Simulation summary

When the complex formed by carbon on the silicon site and carbon on the silicon site in β-Si3N4 (net spin moment: 0 μB for charge -2, 1 μB for charge -3, metastable defect configuration for charge -2) is calculated with hybrid DFT (HSE06) (remark: it has rearranged away from the named sites; one charge is never the lowest (negative U); one vibration describes it poorly; such values missed their lab check), the Huang Rhys factor (charge -2, from the geometry of charge -3) is 21, the effective phonon energy (charge -2, along the -2/-3 configuration coordinate) is 63 meV, the Huang Rhys factor (charge -3, from the geometry of charge -2) is 37, the effective phonon energy (charge -3, along the -2/-3 configuration coordinate) is 58 meV and the emission width at 0 K (hole capture at charge -3) is 0.43 eV.
When the complex formed by interstitial oxygen and interstitial oxygen in monoclinic InGaZnO4 (P2/m, No. 10) (cation-ordered cell, M = 0 μB at charge +2, M = 1 μB at charge +1, metastable structure in charge state +2) is calculated with HISS (remark: a lower electronic state was found; one charge is never the lowest (negative U); the pair isn't bound at some charges; one vibration describes it poorly; from an extrapolated curve; such values missed their lab check), the Huang Rhys factor (charge +1, from the geometry of charge +2) is 120.
We ran DD-r2SCAN on the complex formed by tantalum on the hafnium site and hydrogen at an interstitial site in m-HfO2 (net spin moment: 1 μB for charge +1, 0 μB for charge 0, metastable defect configuration for charge +1) (remark: one charge is never the lowest (negative U); a lower electronic state was found; one vibration describes it poorly; such values missed their lab check) and found that its Huang Rhys factor (charge +1, from the geometry of charge 0) is 26, its effective phonon energy (charge +1, along the +1/0 configuration coordinate) is 87 meV, its Huang Rhys factor (charge 0, from the geometry of charge +1) is 48 and its effective phonon energy (charge 0, along the +1/0 configuration coordinate) is 71 meV.
We ran HISS on the complex formed by carbon on the silicon site and hydrogen at an interstitial site in alpha-quartz SiO2 (net spin moment: 0 μB for charge +1, 1 μB for charge 0, metastable defect configuration for charge +1) (remark: it has rearranged away from the named sites; one charge is never the lowest (negative U); one vibration describes it poorly; such values missed their lab check) and found that its Huang Rhys factor (charge +1, from the geometry of charge 0) is 41, its effective phonon energy (charge +1, along the +1/0 configuration coordinate) is 67 meV, its Huang Rhys factor (charge 0, from the geometry of charge +1) is 28, its effective phonon energy (charge 0, along the +1/0 configuration coordinate) is 72 meV, its emission width at 0 K (electron capture at charge +1) is 0.56 eV and its emission width at 0 K (hole capture at charge 0) is 0.86 eV.
We ran DFT (r2SCAN) on phosphorus on the oxygen site in ZnO (total spin moment of 0 μB in the +1 charge state and 1 μB in the 0 charge state) (remark: one charge is never the lowest (negative U); the spin is unsure; a lower electronic state was found; one vibration describes it poorly; from an extrapolated curve; such values missed their lab check) and found that its Huang Rhys factor (charge 0, from the geometry of charge +1) is 79.